First-principles data

transition-state theory on r2SCAN+rVV10 run on dried amorphous SiO2, with strained, exposed Si and 1.4 free OH per nm², reaction O-H* + PCl3 → O-PCl2* + HCl, 1.45 nm² cell, gas at 10 Pa (remark: this method missed its lab check on sticking probabilities; one patch of a glass that a learned potential made; the slab has a lower form; with estimated vibrations) finished: log10 of the site-normalised net rate (s⁻¹) at 150 °C, parallel reactions not considered = -10.8, log10 of the site-normalised net rate (s⁻¹) at 250 °C, parallel reactions not considered = -8.9, log10 of the site-normalised net rate (s⁻¹) at 350 °C, parallel reactions not considered = -7.5, log10 of the site-normalised net rate (s⁻¹) at 450 °C, parallel reactions not considered = -6.5